Simulation summary

When WMoO6 [Cmcm] (Cmcm order with 100% unlike pairs) is calculated with DFT (PBE), the D_calc is 5.397 g/cm3, the unit-cell edge length a is 7.577 angstrom, the cell parameter along the b axis is 8.103 angstrom and the unit cell dimension c is 7.533 angstrom.
We ran DFT (PBEsol) on NbV2N3 [P-3m1] and found that its D_calc is 7.157 g/cm3, its mean nearest-neighbor separation is 2.073 angstrom, its unit-cell edge length a is 2.953 angstrom, its unit cell dimension c is 7.274 angstrom and its average V-site bond length (6 nearest neighbors) is 2.053 angstrom.
When In8N7Sb [Cm] is calculated with DFT (PBE) (remark: doubtful: the k-mesh, or the interpolation on it, may be too coarse), the D_calc is 6.579 g/cm3, the mean nearest-neighbor separation is 2.226 angstrom, the unit-cell edge length a is 25.25 angstrom, the cell parameter along the b axis is 3.636 angstrom, the unit cell dimension c is 6.470 angstrom and the conventional unit-cell parameter β is 104.6 °.
When LiO [P-62m] is calculated with DFT (PBE), the D_calc is 2.278 g/cm3, the mean nearest-neighbor separation is 1.781 angstrom, the unit-cell edge length a is 5.384 angstrom, the unit cell dimension c is 3.996 angstrom and the average Li-site bond length (6 nearest neighbors) is 2.070 angstrom. As measured, LiO (hexagonal, P63/mmc) has a density of 2.363 g/cm³.
We ran DFT (PBE) on Au3NiSn4 [P2/m] and found that its D_calc is 10.57 g/cm3, its mean nearest-neighbor separation is 2.719 angstrom, its unit-cell edge length a is 5.557 angstrom, its cell parameter along the b axis is 4.262 angstrom, its unit cell dimension c is 7.463 angstrom and its conventional unit-cell parameter β is 91.70 °.
When VWSe4 [P-6m2] is calculated with PBE+D3(BJ), the D_calc is 7.789 g/cm3, the mean nearest-neighbor separation is 2.508 angstrom, the unit-cell edge length a is 3.285 angstrom, the unit cell dimension c is 12.56 angstrom and the average Se-site bond length (3 nearest neighbors) is 2.508 angstrom.
We ran DFT (PBEsol) on Ca2Sb [I4/mmm] and found that its D_calc is 3.665 g/cm3, its mean nearest-neighbor separation is 3.170 angstrom, its unit-cell edge length a is 4.701 angstrom, its unit cell dimension c is 16.56 angstrom and its average distance from the Ca site to its first coordination shell is 3.306 angstrom. Experimentally, Ca2Sb (I4/mmm) has a = 4.69, c = 16.39 Å (tetragonal). Experimentally, Ca2Sb (I4mm) has a density of 3.65 g/cm³ (single crystal).
We ran DFT (PBE) on B2 CuTi [Pm-3m] (started as P4/mmm) and found that its D_calc is 6.360 g/cm3, its mean nearest-neighbor separation is 2.663 angstrom, its unit-cell edge length a is 3.075 angstrom and its closest interatomic contact involving copper is 2.663 angstrom. In experiments on CuTi (amorphous), the density is 6.25 g/cm³.
When K2NaAlF6 [Fm-3m] (+3% biaxial strain in the (110) plane) is calculated with DFT (PBEsol), the D_calc is 2.890 g/cm3, the mean nearest-neighbor separation is 2.070 angstrom, the minimum first-shell distance around K is 2.825 angstrom, the maximum first-shell K–neighbour separation r_max is 2.970 angstrom and the perpendicular strain ε_⊥ along the (110) normal is -1.922 %. Measurements on unstrained K2NaAlF6 (elpasolite, Fm-3m) find a density of 3.002 g/cm³ (calculated from X-ray cell).
We ran DFT (PBE) on ScGe2TaS6 [Fm-3m] and found that its D_calc is 4.085 g/cm3, its mean nearest-neighbor separation is 2.608 angstrom, its unit-cell edge length a is 9.712 angstrom and its average Ge-site bond length (12 nearest neighbors) is 3.434 angstrom.
When BaNaF3 [Pm-3m] is calculated with DFT (PBEsol), the D_calc is 4.846 g/cm3, the mean nearest-neighbor separation is 2.278 angstrom, the unit-cell edge length a is 4.207 angstrom and the average Na-site bond length (6 nearest neighbors) is 2.104 angstrom.
When SiSn [Cm] is calculated with r2SCAN meta-GGA, the D_calc is 4.513 g/cm3, the mean nearest-neighbor separation is 2.534 angstrom, the unit-cell edge length a is 22.07 angstrom, the cell parameter along the b axis is 4.229 angstrom, the unit cell dimension c is 6.010 angstrom and the conventional unit-cell parameter β is 105.6 °.